DFT results

According to r2SCAN+rVV10, 1L-SnSe₂/1L-InSe has an interface binding energy of 11.9 meV Å⁻², an interlayer separation of 3.52 Å and an interface dipole of 0.0231 eV.

At the r2SCAN+rVV10 level, cubic KMgF₃(100) on orthorhombic SiS₂(010) shows a separation work of 0.279 J/m^2, a shortest distance across the interface of 2.87 Å and an interface dipole of 0.713 eV.

According to r2SCAN+rVV10, trigonal SiTe₂(0001) on ε-GaSe(0001) (remark: this method failed a lab check: work of separation) has a separation work of 0.272 J/m^2.

At the r2SCAN+rVV10 level, Fm-3m CaF2(111) on I-42d SiO2(101), fit 2 shows a shortest distance across the interface of 1.60 Å.

Measurements on the interface of GaAs with ZnSe find a conduction band offset of 150 meV (ZnSe's edge is the higher, film, MBE ZnSe on n-type GaAs; varies with growth conditions, tunable pump photoreflectance). At the HSE06 + SOC level, the junction between ZnSe and GaAs, strained to GaAs (110) (remark: this method failed a lab check: barrier for electrons) shows a conduction band offset (second layer relative to the first layer) of -0.0570 eV.

According to r2SCAN+rVV10, P6/mmm YCu5(10-10) on P63mc GaN(10-10) (remark: this method failed a lab check: work of separation) has a separation work of 2.51 J/m^2.

According to r2SCAN+rVV10 with HSE06 band edges, the α-Al(100)/antifluorite K₂S(111) interface, fit 2 (remark: this method failed a lab check: a barrier's change between two metals on one substrate) has an n-type Schottky barrier height of 2.66 eV and a p-type Schottky barrier height of 0.697 eV.

At the r2SCAN+rVV10 level, I4/mmm Ba2SnO4(001) on P63/mmc SrIn2P2(0001) shows a separation work of 0.485 J/m^2, a shortest distance across the interface of 2.17 Å and an interface dipole of -2.97 eV.

According to r²SCAN, Ti₇SnO [P3m1] has a shear modulus G of 38 GPa and an elastic modulus (E) of 105 GPa.

At the r²SCAN level, CsK₂YNb₂O₈ [P3̄] shows a formation energy of -2.9 eV/atom.

At the r2SCAN+rVV10 level, P63mc GaN(11-20) on Fm-3m Rb2Se(110) shows a separation work of 0.711 J/m^2, a shortest distance across the interface of 2.46 Å and an interface dipole of 1.60 eV.

According to r2SCAN+rVV10 with HSE06 band edges, orthorhombic SrNb₆O₁₆(010) on top of tetragonal SnO(001) has a valence band offset (film relative to the substrate) of -2.83 eV and a conduction band offset (film relative to the substrate) of 0.0715 eV.

According to r²SCAN, Mg₂TiIr₂ [I4/mmm] has a total magnetic moment per atom of 0.0 μB/atom.

According to r²SCAN, Ir2HfIn [I4/mmm] has a formation energy of -0.8 eV/atom.

At the r2SCAN+rVV10 level, TaN(112̄0) (P6̄m2) on hexagonal ZrNi₃(101̄0) shows a separation work of 4.52 J/m^2, a shortest distance across the interface of 2.17 Å and a V_CPD of 0.905 eV.

According to r2SCAN+rVV10, cubic CaS(100) on monoclinic HfSe₃(001) has a separation work of 0.309 J/m^2, a shortest distance across the interface of 3.41 Å and an interface dipole of -0.189 eV.

At the r2SCAN+rVV10 with HSE06 band edges level, cubic MgSe(100) on top of rock-salt LiF(100) shows a valence band offset (film relative to the substrate) of 5.84 eV and a conduction band offset (film relative to the substrate) of -3.47 eV.

According to r2SCAN+rVV10, orthorhombic CrB (partner: Zn(0001), face: (0 0 1)) has an interfacial adhesion work W_adh with Zn(0001) at the r²SCAN+rVV10 level of 2.69 J/m^2.

At the r²SCAN level, the (11-28) surface of Zr2Ta2GaB6 [P-6m2] shows an E_surf of 2.8 J/m^2.

At the r2SCAN+rVV10 with HSE06 band edges level, R-3m KBiS2(10-14) on P63/mmc MoSe2(0001) shows a valence band offset (film relative to the substrate) of 0.0589 eV and a conduction band offset (film relative to the substrate) of 0.350 eV.

According to r2SCAN+rVV10 with HSE06 band edges, Pnma TiSi(210) on F-43m BeS(110) (remark: this method failed a lab check: a barrier's change between two metals on one substrate) has an n-type Schottky barrier height of 1.68 eV and a p-type Schottky barrier height of 2.40 eV.

According to r2SCAN+rVV10, hexagonal Co(0001) on hexagonal BN(0001) has a shortest distance across the interface of 2.15 Å and an interface dipole of 1.53 eV.

At the r2SCAN+rVV10 level, γ′-Cu₃Al(100) on hexagonal AlN(101̄0) (remark: this method failed a lab check: work of separation) shows a separation work of 2.26 J/m^2.

According to r2SCAN+rVV10, the La(001)–β-YF3-type YF₃(111) interface (remark: this method failed a lab check: a work of adhesion's change between two substrates) has an ideal work of separation (W_sep) of 0.940 J/m^2, a W_adh (upper limit 2 × metal surface energy) of 0.940 J/m^2 and an equilibrium contact angle of 83.2 °.

At the r2SCAN+rVV10 with HSE06 band edges level, rock-salt MgO(100) on top of hexagonal Si₃N₄(101̄0) shows a valence band offset (film relative to the substrate) of -2.07 eV and a conduction band offset (film relative to the substrate) of -1.16 eV.

At the HSE06 + SOC level, the junction between Ga₀.₈₁₂₅Al₀.₁₈₇₅N and Ga₀.₂₅Al₀.₇₅N, strained to In₀.₀₆₂₅Ga₀.₉₃₇₅N (0001) (remark: this method failed a lab check: barrier for holes) shows a valence band offset (first layer relative to the second layer) of 0.258 eV.

According to r2SCAN+rVV10, face-centered cubic Ag(100) on hexagonal ScB₂(101̄1) has a separation work of 2.24 J/m^2, a shortest distance across the interface of 2.27 Å and a V_CPD of 0.498 eV.

Experimentally, the interface of AlN with ZnO has a valence band offset of 0.4 eV (in size, film, ZnO grown by plasma-enhanced MBE, XPS) and a conduction band offset of 3.3 eV (AlN's edge is the higher, film, ZnO grown by plasma-enhanced MBE, XPS). According to r2SCAN+rVV10 with HSE06 band edges, hexagonal AlN(101̄0) on top of hexagonal ZnO(101̄0) has a valence band offset (film relative to the substrate) of 0.128 eV and a conduction band offset (film relative to the substrate) of 3.25 eV.

At the HSE06 + SOC level, the junction between In₀.₁₈₇₅Ga₀.₈₁₂₅As₀.₂₅Sb₀.₇₅ and AlSb₀.₈₁₂₅As₀.₁₈₇₅, strained to GaSb (001) shows a conduction band offset (second layer relative to the first layer) of 0.677 eV, a valence band offset (first layer relative to the second layer) of 0.450 eV, a theoretical E_g(first layer) of 0.313 eV and a theoretical E_g(second layer) of 1.44 eV.

According to r2SCAN+rVV10 with HSE06 band edges, 1L-ZrNCl contacted by ZrTe₂ (remark: this method failed a lab check: a barrier's change between two contacts, against spectra) has an n-type Schottky barrier height of 0.416 eV and a p-type Schottky barrier height of 2.47 eV.

At the r2SCAN+rVV10 level, cubic CaS(100) on monoclinic Bi₂In₄S₉(100) shows a separation work of 0.359 J/m^2, a shortest distance across the interface of 2.63 Å and an interface dipole of -1.22 eV.

According to r²SCAN, the NiAs/BeTe(001) contact has a γ_int of 1.06 J/m^2.